formula & functional & remark & result \\
\hline
interface between lead(111) and Sn-terminated zirconium tin carbide (0001) & r2SCAN+rVV10 & the work of adhesion missed its lab check & interfacial distance 3.05 Å \\
interface between antimony(0001) and boron oxide (01−11) & r2SCAN+rVV10 & - & interfacial distance 2.96 Å \\
ML platinum disulfide contacted by bismuth(01-12) & r2SCAN+rVV10 & - & interlayer distance 3.133 Å; VL shift on addition of the two-dimensional layer 0.833 eV \\
interface between niobium(110) and lanthanum scandate (010) & r2SCAN+rVV10 & - & interfacial distance 1.46 Å \\
ML zirconium nitride chloride contacted by antimony(01-12) & r2SCAN+rVV10 & - & interlayer distance 3.378 Å; VL shift on addition of the two-dimensional layer 0.573 eV \\
interface between indium(101) and lithium fluoride (001) & r2SCAN+rVV10 & - & interfacial distance 3.22 Å \\
ML tin monosulfide contacted by antimony(01-12) & r2SCAN+rVV10 & - & interlayer distance 3.211 Å \\
Cu(111) on Sr-ended SrMoO3(001) (cubic perovskite structure) & r2SCAN+rVV10 & - & interfacial distance 2.98 Å \\
interface between thallium(0001) and barium fluoride (110) & r2SCAN+rVV10 & - & interfacial distance 2.99 Å \\
interface between tin(100) and potassium bromide (110) & r2SCAN+rVV10 & - & interfacial distance 3.34 Å \\
interface between bismuth(0001) and lithium chloride (110) & r2SCAN+rVV10 & - & interfacial distance 3.06 Å \\
interface between bismuth(0001) and lanthanum oxide (0001) & r2SCAN+rVV10 & - & interfacial distance 2.99 Å \\
Ag(001) on Sr-ended SrVO3(001) (cubic perovskite structure) & r2SCAN+rVV10 & - & interfacial distance 3.09 Å \\
interface between silver(001) and Sr-terminated strontium molybdate(IV) (001) & r2SCAN+rVV10 & - & interfacial distance 2.94 Å \\
ML WSSe (Se side down) contacted by bismuth(01-12) & r2SCAN+rVV10 & - & interlayer distance 3.464 Å \\
interface between cadmium(0001) and lanthanum oxybromide (001) & r2SCAN+rVV10 & - & interfacial distance 3.47 Å \\